r2SCAN meta-GGA gives GeSSe [P3m1] (remark: doubtful: it includes the strain energy of another functional's geometry) a formation energy of -0.2 eV atom⁻¹.
DFT-LDA predicts that a 2D sheet of rhombohedral chromium trichloride (2-layer-thick film) has a net magnetic moment μ of 0.8 μB/atom.